We ran optB88-vdW on rev-vdW-DF2 geometries on an ordered monolayer of the phosphonic acid C18H39O3P (R-PO(OH)2 → RPO3* + H2, R = octadecyl) on bare Al(111) (remark: not checked against measurements; a thicker slab binds a little more weakly; a small difference, which magnifies errors; at one density or more, the molecules pull a cation off the surface, and may etch it) and found that its reaction energy per additional molecule as coverage goes from 4.15 to 4.84 nm⁻² (negative if favourable) is -11.3 eV.
We ran HSE06 on r²SCAN geometries on a Ga atom (bonded to 5 O at 1.83 to 2.09 Å) in amorphous InGaO_x (In/Ga = 2/1) (pristine, quenched model 4) (remark: such values missed their lab check; a learned potential made the glass) and found that its ⁷¹Ga quadrupole coupling constant (C_Q) is 13.2 MHz.
We ran ωB97M-V/SMD//B3LYP-D4 on the first transition state in the aqueous cleavage of the Si-O bond of Si(NH2)(OH)2-OSiH3 (a cluster model of silicon oxynitride) by H2F3⁻ (3 further explicit waters, etchant at 1 mol/L, associative path; at this point: Si-F forms) and found that its Si(central)–O(leaving) Wiberg index is 0.74, its IAO charge on the central Si atom is 1.91 e, its IAO charge q(O) of the leaving atom is -1.02 e and its WBI(Si–F, forming) is 0.14.
We ran G0W0@ωB97X-D3(BJ)//ωB97X-D3(BJ) on gaseous TaCl4(OPh) (name: tetrachloro(phenoxo)tantalum) (remark: not checked against measurements) and found that its vertical ionization energy from occupied level 1 (counted from the HOMO, degenerate levels as one) is 9.1 eV, its vertical ionization energy from occupied level 2 (counted from the HOMO, degenerate levels as one) is 9.7 eV, its vertical ionization energy from occupied level 3 (counted from the HOMO, degenerate levels as one) is 11.1 eV, its vertical ionization energy from occupied level 4 (counted from the HOMO, degenerate levels as one) is 11.6 eV, its vertical ionization energy from occupied level 5 (counted from the HOMO, degenerate levels as one) is 12.0 eV and its vertical ionization energy from occupied level 6 (counted from the HOMO, degenerate levels as one) is 12.0 eV.